Computed values

formula & system & method & remark & size of the quadrupole coupling C_Q of ²H (mean over 33 sites) [MHz] & size of the quadrupole coupling C_Q of ²H (lowest of 33 sites) [MHz] & size of the quadrupole coupling C_Q of ²H (highest of 33 sites) [MHz] & scatter (1σ) of the size of the quadrupole coupling C_Q of ²H (over 33 sites) [MHz] & size of the quadrupole coupling C_Q of ²H (mean over the 3 sites where its O is bonded to 2 In) [MHz] & size of the quadrupole coupling C_Q of ²H (mean over the 5 sites where its O is bonded to 2 In and 1 Zn) [MHz] \\
\hline
a-InGaZnO4 (cooling rate 3 K/ps) & hydroxyl's H at interstitial H (charge +1) & HSE06 on r²SCAN geometries & such values missed their lab check, which had only other elements; a learned potential made the glass; some sites include a lasting rearrangement of the glass & 0.233 & 0.127 & 0.301 & 0.044 & 0.248 & 0.272 \\